Computed values

- Mg2Al4Si5O18 in P1: DFT-r2SCAN mean Bader basin volume (Mg) 4.8 Å³, mean Bader basin volume (Al) 3.5 Å³, mean Bader basin volume (Si) 2.8 Å³, mean Bader basin volume (O) 17.4 Å³
- Zr2Ti2Zn in C2/c: DFT-r2SCAN mean Bader basin volume (Zr) 20.3 Å³, mean Bader basin volume (Ti) 16.0 Å³, mean Bader basin volume (Zn) 21.9 Å³
- Sc2CoNiAl4 in Amm2: DFT-r2SCAN mean Bader basin volume (Sc) 11.5 Å³, mean Bader basin volume (Co) 27.8 Å³, mean Bader basin volume (Ni) 26.6 Å³, mean Bader basin volume (Al) 12.2 Å³
- C26H28N6O4S2 in P-1: r²SCAN+rVV10 mean Bader basin volume (C) 9.6 Å³, mean Bader basin volume (H) 5.8 Å³, mean Bader basin volume (O) 18.1 Å³, mean Bader basin volume (N) 15.4 Å³, mean Bader basin volume (S) 15.6 Å³
- Zr3Fe7B2 in R-3m: DFT-r2SCAN mean Bader basin volume (Zr) 14.0 Å³, mean Bader basin volume (Fe) 13.3 Å³, mean Bader basin volume (B) 9.9 Å³
- NaCdAlF6 in Pnma: DFT-r2SCAN mean Bader basin volume (Na) 8.7 Å³, mean Bader basin volume (Cd) 13.7 Å³, mean Bader basin volume (Al) 3.0 Å³, mean Bader basin volume (F) 14.4 Å³
- Sr2Ir4GaGe3 in P-4m2: DFT-r2SCAN mean Bader basin volume (Sr) 16.9 Å³, mean Bader basin volume (Ir) 23.4 Å³, mean Bader basin volume (Ga) 13.7 Å³, mean Bader basin volume (Ge) 15.5 Å³
- Cr5(PO4)4 in P-1: r²SCAN+U mean Bader basin volume (Cr) 10.0 Å³, mean Bader basin volume (P) 2.8 Å³, mean Bader basin volume (O) 14.7 Å³
- MgAg7Zn5 in Imm2: DFT-r2SCAN mean Bader basin volume (Mg) 7.7 Å³, mean Bader basin volume (Ag) 19.7 Å³, mean Bader basin volume (Zn) 14.0 Å³
- Y5Pt2In4 in Pbam: DFT-r2SCAN mean Bader basin volume (Y) 16.8 Å³, mean Bader basin volume (Pt) 28.9 Å³, mean Bader basin volume (In) 31.7 Å³
- RbNi4(PO4)3 in Pnnm: r²SCAN+U mean Bader basin volume (Rb) 24.6 Å³, mean Bader basin volume (Ni) 9.5 Å³, mean Bader basin volume (P) 2.8 Å³, mean Bader basin volume (O) 14.0 Å³
- Ti4In3 in P63/m: DFT-r2SCAN mean Bader basin volume (Ti) 15.0 Å³, mean Bader basin volume (In) 24.8 Å³